Simulation summary

* Ru(0001), with a quarter layer of O in hcp hollows (2×2), surface Ru atom (bonded to 9 Ru, and to O and C of the adsorbate; 1.2 Å below the adsorbate-free surface's top heavy atom; one of 2 alike) beside the adsorbed product of the step Ru(dmbd)(CO)3 → Ru(dmbd)(CO)2* + CO* (dmbd = 2,3-dimethylbutadiene), coverage 0.99 per nm²: r²SCAN ΔSCF on r²SCAN+rVV10 geometries (remark: its lab check passed, but had no case like this; the product may have lower forms) Ru 3d5/2 binding energy (referenced to the Fermi level, calibrated to one measured line) 279.77 eV, Ru 3d5/2 binding energy shift relative to the substrate peak -0.22 eV, initial-state contribution to the substrate-referenced ruthenium 3d5/2 binding-energy shift -0.19 eV, final-state component of the Ru 3d5/2 CLS (referenced to the substrate line) -0.03 eV